SiGeSe2S2 (space group P1, #1), 1/1 superlattice; MS-PBEl; me* 1.23 m_e
Cu3Sn (space group I4/mmm, #139); PET-OMAD-S (machine-learned potential); formation energy per atom 0.0 eV/atom [measured: Cu3Sn (phase not stated): formation enthalpy = -8 kcal/mol (298 K)]
Hf3Nb3Sn2 (space group R-3, #148), 2/2 superlattice; DFT (PBEsol); density of states N(E) averaged over approximately EF ± 0.4 eV 1.052 states/eV per atom
LaScZr2P4 (space group P2_1/m, #11), 2/2 superlattice; PET-OMat-S (machine-learned potential); formation energy per atom -1.4 eV/atom
HfSc2Cu (space group P4/mmm, #123); BEEF-vdW; density of states N(E) averaged over approximately EF ± 0.4 eV 1.159 states/eV per atom
TaNbFe (space group Fmmm, #69); DFT (PBEsol); formation energy per atom -0.1 eV/atom
CrHfN2 (space group I4_1/amd, #141); DFT (PBEsol); bulk modulus B 257 GPa
NbS2H, isolated sheet; HSE06+D3; theoretical energy gap 3.3 eV
Sn2Ge2SeSTe2 (space group Pm, #6); hybrid DFT (HSE06); theoretical energy gap 0.8 eV
Ca2Cu2AsSb (space group Pmma, #51); DFT (PBEsol); V/N 21 Å3/atom
Sc2SeSF2 (space group P2_1/m, #11), 2/2 superlattice; hybrid DFT (HSE06); V/N 14 Å3/atom
Ni2AlB2 (space group Cmmm, #65); DFT (PBEsol); formation energy per atom -0.3 eV/atom